First-principles data

Calculations on LiCa intermetallic [Pm-3m] with linear response in PBEsol yield an electron-phonon coupling strength of 0.18.